Compound  Space group  Functional  Energy above hull (E_hull) [meV atom⁻¹]  Cohesive energy per atom [eV/atom]  Theoretical density [g/cm³]  observed
Ba3Al2As4  Pnma  r2SCAN+rVV10  0.0  4.12  4.88  Ba3Al2As4 (orthorhombic): density = 4.909 g/cm³ (200 K, from X-ray cell)